First-principles data

monoclinic HfO2 (space group P21/c), Nb on Hf's site next to Si on Hf's site, net spin 2 μB at charge -1 and 1 μB at charge -2, in a metastable form at charge -1 / DFT (r2SCAN) (remark: may be a broken-symmetry spin state) / mass-weighted displacement ΔQ between the charge states (-1/-2): 1.44 amu^½ Å / largest displacement of an atom between the charge states (-1/-2): 0.13 Å
cubic O<sub>3</sub>Y<sub>2</sub> (space group Ia-3, no. 206), Al incorporated on the Y sublattice, Y site surrounded by 6 O atoms averaging 2.28 Å away, m<sub>tot</sub>(q = +2) = 2 μB, m<sub>tot</sub>(q = +1) = 1 μB / DFT (r2SCAN) (remark: one charge would lose its carrier to a band) / mass-weighted displacement ΔQ between the charge states (+2/+1): 2.20 amu^½ Å / largest displacement of an atom between the charge states (+2/+1): 0.12 Å
hexagonal La<sub>2</sub>O<sub>3</sub>, Cr incorporated on the La sublattice, total magnetization (μB): 4 for q = -1, 5 for q = -2, metastable minimum for q = -1 / DFT (r2SCAN) (remark: one charge is never the lowest (negative U); the spin is unsure) / mass-weighted displacement ΔQ between the charge states (-1/-2): 2.32 amu^½ Å / largest displacement of an atom between the charge states (-1/-2): 0.17 Å
β-Ga<sub>2</sub>O<sub>3</sub> (space group C2/m, no. 12), Bi incorporated on the Ga sublattice, Ga site surrounded by 6 O atoms averaging 2.00 Å away, m<sub>tot</sub>(q = +1) = 1 μB, m<sub>tot</sub>(q = 0) = 0 μB / DFT (r2SCAN) / mass-weighted displacement ΔQ between the charge states (+1/0): 1.79 amu^½ Å / largest displacement of an atom between the charge states (+1/0): 0.13 Å
α-Al2O3 (space group R-3c), vacancy of O next to a vacancy of O, net spin 0 μB at charge 0 and 1 μB at charge -1 / DD-r²SCAN / mass-weighted displacement ΔQ between the charge states (0/-1): 2.49 amu^½ Å / largest displacement of an atom between the charge states (0/-1): 0.29 Å
hexagonal GaN, vacancy-Cd pair (V<sub>Ga</sub>–Cd<sub>Ga</sub>), total magnetization (μB): 2 for q = 0, 3 for q = -1, metastable minimum for q = 0 / hybrid DFT (HSE06) (remark: the same atoms are lower as another defect; may be a broken-symmetry spin state; the spin is unsure) / mass-weighted displacement ΔQ between the charge states (0/-1): 1.74 amu^½ Å / largest displacement of an atom between the charge states (0/-1): 0.17 Å
interstitial O near the interface of Al2O3 on Ga-terminated GaAs(001), 2.4 Å into the GaAs from interface 2, the lower cation-terminated (001) face of GaAs against Al2O3, bonded to 1 As + 1 Ga at charge 0, bonded to 4 Ga at charge -2 / hybrid DFT (HSE06) (remark: one site in one model; one charge is only metastable; its depth differs with its charge; this method missed its lab check; includes rebonding) / mass-weighted displacement ΔQ between the charge states (0/-1): 22.6 amu^½ Å
chlorine interstitial near the heterointerface of an amorphous SiO<sub>2</sub> film on amorphous InGaZnO<sub>4</sub>, within amorphous InGaZnO<sub>4</sub>, 0.1 Å off interface 2, attached to 1 O in charge state q = +1, to 1 In and 1 Si in charge state q = -1 / hybrid DFT (HSE06) (remark: one site in one model; a metastable level; the glass itself may hold the carrier; this method missed its lab check; includes rebonding) / mass-weighted displacement ΔQ between the charge states (+1/0): 15.1 amu^½ Å
wurtzite AlN (space group P6<sub>3</sub>mc, no. 186), vacancy-Si pair (V<sub>N</sub>–Si<sub>Al</sub>), total magnetization (μB): 1 for q = +3, 0 for q = +2, metastable minimum for q = +3 / HISS (remark: one charge is never the lowest (negative U); the pair isn't bound at some charges) / mass-weighted displacement ΔQ between the charge states (+3/+2): 2.69 amu^½ Å / largest displacement of an atom between the charge states (+3/+2): 0.38 Å
cubic GaP, Cu incorporated on the Ga sublattice, spin state with total moment 2 μB for defect charge 0 and 1 μB for defect charge -1 / HISS / mass-weighted displacement ΔQ between the charge states (0/-1): 1.70 amu^½ Å / largest displacement of an atom between the charge states (0/-1): 0.07 Å
alpha-quartz O<sub>2</sub>Si, vacancy-F pair (V<sub>O</sub>–F<sub>O</sub>), total magnetization (μB): 1 for q = +2, 0 for q = +1, metastable minimum for q = +2 / HISS (remark: one charge is never the lowest (negative U); the pair isn't bound at some charges) / mass-weighted displacement ΔQ between the charge states (+2/+1): 4.53 amu^½ Å / largest displacement of an atom between the charge states (+2/+1): 0.50 Å
beta-N<sub>4</sub>Si<sub>3</sub>, vacancy-B pair (V<sub>N</sub>–B<sub>Si</sub>), N site surrounded by 3 Si atoms averaging 1.73 Å away, m<sub>tot</sub>(q = -1) = 1 μB, m<sub>tot</sub>(q = -2) = 0 μB / DD-r²SCAN (remark: one charge is never the lowest (negative U); the pair isn't bound at some charges) / mass-weighted displacement ΔQ between the charge states (-1/-2): 5.71 amu^½ Å / largest displacement of an atom between the charge states (-1/-2): 0.83 Å